Computed values

PBEsol run on monoclinic Si5Sn2 (100) [C2/m, no. 12], slab thickness 16.4 Å, H-passivated finished: electron affinity χ = 4.13 eV
PBEsol run on Ta2Ni3 [P4/nmm], V substituting for Ta (10-fold site), 1 in 16 finished: energy of substitution = 0.51 eV
LDA run on hexagonal PbYbZn [P6_3mc, no. 186] (remark: doubtful) finished: N(E) within ~0.2 eV of E_F = 0.168 states/eV per atom
HSE12 run on tetragonal KLi2SbSe4 (100) [I-42m, no. 121], t_film = 7.0 Å finished: VBM depth below vacuum = 6.59 eV